DFT results

- In3N7Sc4 (Imm2), As_N center (site 3 of 7), 1 in 14: DFT (r2SCAN) substitution energy 3.6 eV
- CaGe2MgNi (I-4m2), Sc_Ca center, 1 in 5: PET-OMAD-S (machine-learned potential) substitution energy 0.0 eV
- SnSe (I4/mmm), Br substituting for Se, 1 in 18: MACE-MPA-0 (machine-learned potential) substitution energy -0.4 eV
- Ge3Ir4La2Rh (C222), Ag_Ir center (site 1 of 3), 1 in 12: DFT (PBEsol) (remark: doubtful: it relaxed to a cell whose proportions differ from the given one's by over 8%) substitution energy 1.4 eV
- Al2Au2U (Cmme), La_U center, 1 in 6: DFT (LDA) (remark: not the ground state; doubtful: it includes the strain energy of another functional's geometry) substitution energy -2.7 eV
- Ge1 K1 Te3 (P1̄), substitutional rubidium on the potassium site, 1 out of 6: r2SCAN+SOC (remark: doubtful: it includes the strain energy of another functional's geometry) substitution energy -0.1 eV
- Ta4NbMo2C7 (Cm), Cr substituting for Mo (site 1 of 2), 1 in 6: DFT (r2SCAN) substitution energy -0.1 eV
- GePtSc (Pnma), Au_Pt center, 1 in 8: BEEF-vdW (remark: doubtful: it includes the strain energy of another functional's geometry) substitution energy 1.2 eV
- ordered ScVGe0.5Si0.5 (P4mm), Ga_Ge center, 1 in 4: DFT (PBEsol) substitution energy 0.9 eV
- CoFe2O9Sr3 (P-3m1), La_Sr center (site 1 of 2), 1 in 9: hybrid DFT (HSE06) (remark: doubtful: the cells may be in different spin or electronic states, so their differences needn't come from the stated change) substitution energy -3.6 eV
- VNiP (P-62m), O substituting for P (3-fold site), 1 in 9: DFT (r2SCAN) substitution energy 1.4 eV
- ZrTi2MoN2 (P2/m), O substituting for N (next to 4 Ti and 2 Zr), 1 in 8: DFT (LDA) (remark: doubtful: it includes the strain energy of another functional's geometry) substitution energy -1.3 eV
- Cs2ErF6Na (I4/mmm), Rb_Cs center, 1 in 6: hybrid DFT (HSE06) (remark: not the ground state; doubtful: the cell isn't fully relaxed) substitution energy -0.4 eV
- Br6PoRb2 (Fm-3m), Sb_Po center, 1 in 4: DFT (r2SCAN) substitution energy 0.1 eV
- Cl4K2O2Os (I4/mmm), Te_Cl center, 1 in 16: DFT (r2SCAN) substitution energy 2.4 eV
- CuHf5Sb3 (P63/mcm), Si_Sb center, 1 in 12: DFT (PBEsol) substitution energy -0.3 eV